First-principles data

At the HSE06@PBE level, zinc-blende AlSb (+3% (001) biaxial strain, out-of-plane dimension fixed) shows a theoretical band gap E_g of 1.5 eV. Experimentally, unstrained AlSb (F-43m) has a band gap of 1.65 eV (indirect). At the PBEsol level, Zn3O4 (Fd-3m) (on the lattice of Co3O4) shows a theoretical band gap E_g of 0.0 eV. At the HSE06@PBE level, LaIn2N3 (P-3m1, #164) (ordered P-3m1 structure with 33% unlike-atom pairs) shows a theoretical band gap E_g of 1.2 eV. According to PBEsol, CoCu2Al2 (R3m, #160) (under biaxial strain of +2% in the (0001) plane) has a theoretical band gap E_g of 0.0 eV. According to LDA, ordered Al0.75In0.25Sb (Pm-3m, #221) has a theoretical band gap E_g of 0.0 eV. At the LDA level, Na3Ag2F5 (Immm, #71) (+2% [001] uniaxial strain) shows a theoretical band gap E_g of 0.7 eV. According to PBEsol, SrSnO3 (Pm-3m, #221) (keeping the SrTiO3 lattice) has a theoretical band gap E_g of 3.1 eV. Experimentally, unstrained SrSnO3 (orthorhombic, Pnma) has an optical gap of 3.88 eV (powder, UV-Vis reflectance). According to PBEsol, CaFe2P2 (I4/mmm, #139) (keeping the BaFe2P2 lattice) has a theoretical band gap E_g of 0.0 eV. According to LDA, ordered CsNbI1.5Br1.5 (Amm2, #38) (under biaxial strain of -0.5% in the (001) plane) has a theoretical band gap E_g of 0.7 eV. According to LDA, CrPdOSe (Pm, #6) (+1.5% [100] uniaxial strain) has a theoretical band gap E_g of 0.0 eV. At the SCAN level, ScInGaN3 (P3m1, #156) (under biaxial strain of -1.6% in the (10-10) plane) shows a theoretical band gap E_g of 2.1 eV. According to r²SCANh, Na2AgScF6 (Fm-3m, #225) has a theoretical band gap E_g of 3.2 eV.